Simulation summary

formula, space group, case, method, remark, top optical phonon [cm⁻¹]
BaMgAu₂Sn, I4̄m2, -, SevenNet-0 (machine-learned potential), without LO-TO splitting, 175
Pb₂Sn₂SeTe₃, R3m, -, r²SCAN, without LO-TO splitting, 140
GaAlWO6, P-31c, on the lattice of InAlWO6, r²SCAN, without LO-TO splitting, 766
CdHgZn₂Se₄, Cm, uniaxial strain ε = +1% along [100], r²SCAN, without LO-TO splitting, 207
CoPt, Pmma, -, r²SCAN, without LO-TO splitting, 230
Sr₂AuP, R3m, -, GGA-PBEsol, without LO-TO splitting, 219
L21 MnCo₂Si, -, +4.5% (110) biaxial strain, MACE-MPA-0 (machine-learned potential), without LO-TO splitting, 338
Ti₅Ir, Cmmm, -, GGA-PBEsol, without LO-TO splitting, 278
Mg₂PdO₄, Cmmm, -, MACE-MPA-0 (machine-learned potential), without LO-TO splitting, 482
TaVGa, Imma, -0.5% (100) biaxial strain, GGA-PBEsol, without LO-TO splitting, 414
Sc₃As₂S, Immm, -, HSE06, without LO-TO splitting, 281
LaLu₃O₄F₄, Imm2, -, SevenNet-0 (machine-learned potential), without LO-TO splitting, 546
SrCaAsBr, R3m, -, GGA-PBEsol, without LO-TO splitting, 205
ordered Sc₀.₅Ga₀.₅N, Cm, uniaxial strain ε = +2% along [010], HSE06, without LO-TO splitting, 708
Mg₅Y, Cmmm, shear strain of +1.2% between the [001] and [100] directions, HSE06, without LO-TO splitting, 236
ordered In₀.₆Al₀.₄P, Imm2, -, GGA-PBEsol, without LO-TO splitting, 424